1. tetragonal Ag$_{2}$InGaS$_{4}$ in I$\bar{4}$2m, temperature: 50: HSE BTE-calculated κ$_{latt}$ in the direction of easiest heat flow at 50 K (DFT-HSE06) 17.98 W/(m·K), directionally averaged lattice thermal conductivity κ$_{L}$ of the isotopically pure crystal at 50 K from the HSE06 phonon BTE 18.50 W/(m·K), relative contribution of four-phonon processes to the scattering of heat-carrying modes at 50 K, from the Boltzmann transport equation with HSE06 7.3 %, phonon mean free path at 50% cumulative lattice thermal conductivity at 50 K (BTE, HSE06) 509.4 nm, lattice contribution to the a-axis thermal conductivity at 50 K (HSE06 + BTE) 17.98 W/(m·K), κ$_{ph}$,b (50 K, HSE06 BTE) 17.98 W/(m·K)